DFT results

HSE gives LaMoN3 (P21/m) a theoretical E_gap of 2.36 eV.
GGA-PBEsol predicts that MgCdZnTe3 (P6_3mc) has a theoretical E_gap of 0.97 eV.